## 6-layer stack of WS₂ in AbA BcB AbA BcB CaC AbA stacking, sites labeled bottom to top, uppercase for anions and lowercase for cations
DFT (LDA) results
remark: not checked against measurements
average electrostatic potential at the atoms of layer 2 relative to those of layer 1 (layers numbered from the bottom): -65.9 mV
average electrostatic potential at the atoms of layer 3 relative to those of layer 2 (layers numbered from the bottom): 76.7 mV
average electrostatic potential at the atoms of layer 4 relative to those of layer 3 (layers numbered from the bottom): -77.9 mV
average electrostatic potential at the atoms of layer 5 relative to those of layer 4 (layers numbered from the bottom): -78.6 mV
average electrostatic potential at the atoms of layer 6 relative to those of layer 5 (layers numbered from the bottom): -91.4 mV